Calculated properties

## TiTaN [#156]
r²SCAN results
crystal elongation from the Wulff construction: 1.12
ECS flatness: 1
percentage area of the main crystallographic form in the equilibrium habit: 76.8 %
Wulff-shape surface energy Σγ_hkl A_hkl/ΣA_hkl: 2.40 J/m²
formation energy ΔEf for a 5 nm crystallite: -1.004 eV/atom
equilibrium crystal shape (ECS) sphericity Ψ: 0.88